With scalar-relativistic LDA, we obtain for an isolated pair of neutral Ne and Cl atoms (lowest electronic state found, head-on collision, by centre-of-mass energy) (remark: not checked against measurements) a classical turning point at 1000 eV of 0.366 Å and a classical turning point at 3000 eV of 0.2247 Å.
With scalar-relativistic PBE0, we obtain for the xenon–lutetium neutral-atom pair in isolation (lowest state found, impact parameter b = 0, vs. Ecm) (remark: not checked against measurements) a classical turning point at 1000 eV of 0.743 Å and a classical turning point at 3000 eV of 0.548 Å.
Calculations on the arsenic–tungsten neutral-atom pair in isolation (lowest state found, impact parameter b = 0, vs. Ecm) with scalar-relativistic CCSD(T) (remark: not checked against measurements; lacks spin-orbit coupling, which matters here) yield a classical turning point at 1 eV of 1.791 Å, a classical turning point at 3 eV of 1.729 Å, a classical turning point at 10 eV of 1.596 Å and a classical turning point at 30 eV of 1.401 Å.
With scalar-relativistic CCSD(T), we obtain for an isolated pair of neutral In atoms (lowest electronic state found, head-on collision, by centre-of-mass energy) (remark: not checked against measurements) a classical turning point at 1 eV of 2.154 Å, a classical turning point at 3 eV of 2.005 Å, a classical turning point at 10 eV of 1.766 Å, a classical turning point at 30 eV of 1.514 Å, a classical turning point at 100 eV of 1.238 Å and a classical turning point at 300 eV of 0.982 Å.
With scalar-relativistic LDA, we obtain for an isolated pair of neutral Sc and Fe atoms (lowest electronic state found, head-on collision, by centre-of-mass energy) (remark: not checked against measurements) a classical turning point at 1000 eV of 0.502 Å and a classical turning point at 3000 eV of 0.3364 Å.
Calculations on the aluminum–tin neutral-atom pair in isolation (lowest state found, impact parameter b = 0, vs. Ecm) with scalar-relativistic r2SCAN (remark: not checked against measurements) yield a classical turning point at 1 eV of 1.945 Å, a classical turning point at 3 eV of 1.817 Å, a classical turning point at 10 eV of 1.585 Å, a classical turning point at 30 eV of 1.310 Å, a classical turning point at 100 eV of 1.017 Å and a classical turning point at 300 eV of 0.783 Å.
Calculations on the chromium–niobium neutral-atom pair in isolation (lowest state found, impact parameter b = 0, vs. Ecm) with scalar-relativistic Hartree-Fock (remark: not checked against measurements) yield a classical turning point at 3000 eV of 0.4051 Å.
Calculations on the vanadium–antimony neutral-atom pair in isolation (lowest state found, impact parameter b = 0, vs. Ecm) with scalar-relativistic MP2 (remark: not checked against measurements) yield a classical turning point at 1 eV of 1.984 Å, a classical turning point at 3 eV of 1.865 Å, a classical turning point at 10 eV of 1.650 Å, a classical turning point at 30 eV of 1.408 Å, a classical turning point at 100 eV of 1.123 Å and a classical turning point at 300 eV of 0.854 Å.
With scalar-relativistic ωB97M-V, we obtain for the aluminum–silver neutral-atom pair in isolation (lowest state found, impact parameter b = 0, vs. Ecm) (remark: not checked against measurements) a classical turning point at 1000 eV of 0.525 Å and a classical turning point at 3000 eV of 0.3545 Å.
Calculations on the boron–aluminum neutral-atom pair in isolation (lowest state found, impact parameter b = 0, vs. Ecm) with scalar-relativistic ωB97M-V (remark: not checked against measurements) yield a classical turning point at 1 eV of 1.540 Å, a classical turning point at 3 eV of 1.438 Å, a classical turning point at 10 eV of 1.231 Å, a classical turning point at 30 eV of 0.939 Å, a classical turning point at 100 eV of 0.640 Å and a classical turning point at 300 eV of 0.4399 Å.
Calculations on an isolated pair of neutral Ca and Ru atoms (lowest electronic state found, head-on collision, by centre-of-mass energy) with scalar-relativistic PBE0 (remark: not checked against measurements) yield a classical turning point at 1000 eV of 0.577 Å and a classical turning point at 3000 eV of 0.3952 Å.
With scalar-relativistic CCSD(T), we obtain for the helium–gold neutral-atom pair in isolation (lowest state found, impact parameter b = 0, vs. Ecm) (remark: not checked against measurements) a classical turning point at 1 eV of 1.748 Å, a classical turning point at 3 eV of 1.417 Å, a classical turning point at 10 eV of 1.141 Å, a classical turning point at 30 eV of 0.911 Å, a classical turning point at 100 eV of 0.671 Å and a classical turning point at 300 eV of 0.4796 Å.